{"compound": "β-Si₃N₄(0001) surface terminated with 6.0 NH₂ and 6.0 NH per nm²", "system": "band of the Si-N stretch of NH2 bonded to Si (2 modes per cell) at the reacting site after the step N-H* + Si(nPr)(OMe)3 → N-Si(nPr)(OMe)2* + MeOH, cell covering 1.5 square nanometres", "method": "GGA-PBEsol", "remark": "not checked against measurements; the product may have lower forms", "infrared intensity (per cell, field normal to the surface) [km/mol]": 22}
{"compound": "bare Si(100), with buckled dimers (p(2×2))", "system": "band of the Hf-N stretch of N bonded to two C and Hf (mixed with the rock of CH3 bonded to C; 2 modes per cell) at the reacting site after the step Hf(NEtMe)4 → Hf(NEtMe)3* + NEtMe*, 1.2 nm² cell", "method": "GGA-PBEsol", "remark": "not checked against measurements; the product may have lower forms", "infrared intensity (per cell, field normal to the surface) [km/mol]": 6.1}
{"compound": "Mo(110) with no preadsorbed species", "system": "band of the scissor of CH2 bonded to two Mo and N (one mode per cell) at the reacting site after the step NMe2* → MeN=CH2* + H* (earlier: NMe2 is adsorbed alone), cell covering 1.1 square nanometres", "method": "r²SCAN+rVV10", "remark": "not checked against measurements; the product may have lower forms", "infrared intensity (per cell, field normal to the surface) [km/mol]": 2.4}
{"compound": "hydroxylated monoclinic HfO2(-111), with 2.3 terminal OH and 2.3 bridging OH per nm²", "system": "band of the bend of OH bonded to two Hf (the 3rd highest in wavenumber of 3 such; one mode per cell) at the reacting site after the step O-H* + Si2Cl6 → O-Si(SiCl3)Cl2* + HCl (SiCl3 = trichlorosilyl), 1.3 nm² cell", "method": "GGA-PBEsol", "remark": "not checked against measurements; the product may have lower forms; less sure, as it couples to atoms that were held", "infrared intensity (per cell, field normal to the surface) [km/mol]": 16}
{"compound": "hydroxylated MgO(111), with 13.1 bridging OH per nm²", "system": "band of the skeletal bend at N bonded to two C and Hf (mixed with the antisymmetric Hf-N stretch of N bonded to two C and Hf; rock of CH3 bonded to N; one mode per cell) at the reacting site after the step O-H* + Hf(NMe2)4 → O-Hf(NMe2)3* + HNMe2, cell covering 0.9 square nanometres", "method": "GGA-PBEsol", "remark": "not checked against measurements; the product may have lower forms", "infrared intensity (per cell, field normal to the surface) [km/mol]": 19}
{"compound": "alpha-cristobalite SiO₂ (101) surface carrying 4.9 × 10¹⁴ single silanols/cm²", "system": "band of the symmetric Al-C stretch of CH3 bonded to Al (one mode per cell) at the reacting site after the step Hf-O-H* + AlMe3 → Hf-O-AlMe2* + CH4 (earlier: HfCl4 binds at O-H and loses Cl as HCl, then H2O replaces the grafted group's Cl with OH, releasing HCl (three times)), cell covering 1.6 square nanometres", "method": "r²SCAN+rVV10", "remark": "not checked against measurements; the product may have lower forms", "infrared intensity (per cell, field normal to the surface) [km/mol]": 5.5}
{"compound": "OH-terminated amorphous InGaZnO₄ (6.9 OH nm⁻²)", "system": "band of the symmetric N-C stretch of CH2 bonded to C and N (mixed with the N-Si stretch of SiH2 bonded to N and O; rock of CH3 bonded to C; the lower in wavenumber of 2 such; one mode per cell) at the reacting site before the step O-H* + O-SiH2(NEt2)* → (O)2SiH2* + HNEt2 (earlier: SiH2(NEt2)2 binds at O-H and loses NEt2 as HNEt2), cell covering 1.2 square nanometres", "method": "r²SCAN+rVV10", "remark": "not checked against measurements; one small patch, and a learned potential made the glass", "infrared intensity (per cell, field normal to the surface) [km/mol]": 0.5}
{"compound": "Ru(0001) with no preadsorbed species", "system": "band of the rock of CH3 bonded to C (mixed with the symmetric N-C stretch of CH bonded to two C and N; the 4th highest in wavenumber of 5 such; one mode per cell) at the reacting site after the step SiH3(NiPr2) → SiH3* + NiPr2*, cell covering 1.0 square nanometres", "method": "rev-vdW-DF2", "remark": "not checked against measurements; the product may have lower forms", "infrared intensity (per cell, field normal to the surface) [km/mol]": 1.1}
{"compound": "AlN(10-10), with one NH2 on each top Al and one H on each top N", "system": "band of the symmetric Si-C stretch of CH3 bonded to Si (the higher in wavenumber of 2 such; one mode per cell) at the reacting site after the step N-H* + SiMe3(NMe2) → N-SiMe3* + HNMe2, 0.9 nm² cell", "method": "r²SCAN+rVV10", "remark": "not checked against measurements; the product may have lower forms; less sure, as it couples to atoms that were held", "infrared intensity (per cell, field normal to the surface) [km/mol]": 0.3}
{"compound": "bare W(110)", "system": "band of the rock of CH3 bonded to Si (mixed with the rock of CH3 bonded to Si and W; the higher in wavenumber of 2 such; one mode per cell) at the reacting site after the step SiMe3(NMe2) → SiMe3* + NMe2*, 1.1 nm² cell", "method": "r²SCAN+rVV10", "remark": "not checked against measurements; the product may have lower forms", "infrared intensity (per cell, field normal to the surface) [km/mol]": 0.1}
{"compound": "Rh(111) with no preadsorbed species", "system": "band of the in-plane vibration of H bonded to three Rh (the higher in wavenumber of 2 such; one mode per cell) at the reacting site after the step N2H4 → NHNH2* + H* (N2H4 dissociates at a bond to H), cell covering 1.0 square nanometres", "method": "GGA-PBEsol", "remark": "not checked against measurements; the product may have lower forms", "infrared intensity (per cell, field normal to the surface) [km/mol]": 0.0}